According to HSE06 on r2SCAN geometries, diamond-cubic Ge (Fd-3m) with 3.12% of its atoms replaced by As (1.4×10²¹ cm⁻³) (periodic array of neutral dopants, at the undoped r2SCAN lattice, no spin-orbit coupling, conduction band edge taken at L) (remark: this method missed its lab check) has a Moss–Burstein shift from rigid-band filling of the pure host to the same electron concentration of 0.596 eV, an optical mass for the same number of electrons added to the frozen bands of the undoped host of 0.203 m_e and an unscreened plasmon energy of the undoped host at matched electron density in the rigid-band approximation (RBA) of 3.05 eV.
At the HSE06 on r2SCAN geometries level, bulk InP (F-43m) in which 3.7% of the indium sites are occupied by cadmium (impurity density 7.3×10²⁰ cm⁻³) (periodic array of neutral dopants, at the undoped r2SCAN+rVV10 lattice, no spin-orbit coupling) (remark: this method missed its lab check) shows a Burstein–Moss shift ΔE_BM (undoped host, rigid bands, same hole concentration) of 0.382 eV, an optical m* (undoped host, RBA, same hole density p) of 0.500 m_e and a rigid-band unscreened plasma energy of the pristine host at equal hole density of 1.42 eV.
At the DFT (r2SCAN) level, Fd-3m Ge_(1−x)Al_x with x = 0.463% (2.0×10²⁰ substitutional Al atoms per cm³) (periodic array of neutral dopants, at the undoped r2SCAN lattice, no spin-orbit coupling, conduction band edge taken at L) (remark: the same calculation in HSE06 missed its lab check) shows a Burstein–Moss shift ΔE_BM (undoped host, rigid bands, same hole concentration) of 0.346 eV, an optical m* (undoped host, RBA, same hole density p) of 0.260 m_e and a rigid-band unscreened plasma energy of the pristine host at equal hole density of 1.04 eV.
At the DFT (r2SCAN) level, SnO2 (P42/mnm) at a substitutional H doping level of 5.7×10²⁰/cm³ (1.04% of O positions) (periodic array of neutral dopants, at the undoped r2SCAN lattice, no spin-orbit coupling) (remark: the same calculation in HSE06 missed its lab check) shows a Moss–Burstein shift from rigid-band filling of the pure host to the same electron concentration of 1.027 eV, an optical mass for the same number of electrons added to the frozen bands of the undoped host of 0.344 m_e and an unscreened plasmon energy of the undoped host at matched electron density in the rigid-band approximation (RBA) of 1.52 eV.
According to HSE06 on r2SCAN geometries, In-site-doped In2O3 (Ia-3) with [Ge]/([Ge] + [In]) = 3.12% (9.5×10²⁰ cm⁻³) (periodic array of neutral dopants, site beside 6 O, at the undoped r2SCAN lattice, site symmetry -3, no spin-orbit coupling) (remark: this method missed its lab check; another form is close in energy, and other methods may prefer it) has a Moss–Burstein shift from rigid-band filling of the pure host to the same electron concentration of 1.213 eV, an optical mass for the same number of electrons added to the frozen bands of the undoped host of 0.375 m_e and an unscreened plasmon energy of the undoped host at matched electron density in the rigid-band approximation (RBA) of 1.87 eV.
At the TASK on r2SCAN geometries level, GaAs (F-43m) with Be on 1.56% of the Ga sites (3.4×10²⁰ cm⁻³) (periodic array of neutral dopants, at the undoped r2SCAN lattice, no spin-orbit coupling) (remark: the same calculation in HSE06 missed its lab check) shows an increase in the optical absorption threshold energy of 0.290 eV, a hole optical effective mass of 0.389 m_e and an ω_p (unscreened) of 1.10 eV.
According to TASK on r2SCAN geometries, InGaZnO4 (R3m) with Si on 6.25% of the Zn sites (7.7×10²⁰ cm⁻³) (crystal with Ga and Zn in separate layers, periodic array of neutral dopants, at the undoped r2SCAN lattice, site symmetry m, no spin-orbit coupling) (remark: the same calculation in HSE06 missed its lab check) has a Moss–Burstein shift from rigid-band filling of the pure host to the same electron concentration of 1.362 eV, an optical mass for the same number of electrons added to the frozen bands of the undoped host of 0.507 m_e and an unscreened plasmon energy of the undoped host at matched electron density in the rigid-band approximation (RBA) of 2.04 eV.
According to TASK on r2SCAN geometries, GaAs (F-43m) with Si on 1.56% of the As sites (3.4×10²⁰ cm⁻³) (periodic array of neutral dopants, at the undoped r2SCAN lattice, no spin-orbit coupling) (remark: the same calculation in HSE06 missed its lab check) has an increase in the optical absorption threshold energy of 0.253 eV, a hole optical effective mass of 0.393 m_e and an ω_p (unscreened) of 1.10 eV.